Simulation summary

compound & symmetry & measured & method & formation energy from the elements [eV per atom] \\
\hline
ordered Sn$_{0.5}$Ge$_{0.5}$OF$_{2}$ & P-1 & - & r2SCAN+rVV10 & -2.34 \\
CsTa8Si8N20 & P-6m2 & - & r2SCAN & -1.26 \\
ZrTiO4 & P2 & ZrTiO4 (Pbcn): formation enthalpy -2024.1 kJ/mol (298 K) & r2SCAN & -3.49 \\
SrLa2Y5NiBi6S2 & R3m & - & r2SCAN+rVV10 & -1.37 \\
PbLa$_{6}$O$_{4}$(PO$_{4}$)$_{4}$ & P-1 & - & HSE06 & -3.08 \\
SnTeO$_{4}$F$_{2}$ & P2/c & - & r2SCAN+rVV10 & -1.67 \\
Cs$_{8}$Zr$_{4}$Ti$_{6}$Si$_{6}$O$_{35}$Te & P1 & - & r2SCAN & -3.03 \\
CsPd3PtTe2 & Amm2 & - & r2SCAN & -0.46 \\
KNaBaCu$_{4}$O$_{8}$ & P2$_{1}$/m & - & r2SCAN+U & -1.26 \\
Mo$_{2}$GeB$_{2}$ & I-4m2 & - & r2SCAN & -0.23 \\
Ba16BeV7F48 & P-1 & - & r2SCAN+U & -3.78 \\
Mg$_{2}$PtAu & P4/mmm & - & r2SCAN & -0.74 \\